Calculated properties

adsorbate-free W(110), surface W atom (bonded to 10 W, and to N of the adsorbate; 0.1 Å above the adsorbate-free surface's top heavy atom) beside intact adsorbed NMe3, surface coverage 0.88 nm⁻² | r2SCAN+rVV10 | shortest bond length W-W: 2.75 Å | longest bond length W-W: 3.19 Å | bond length W-N (to the adsorbate): 2.39 Å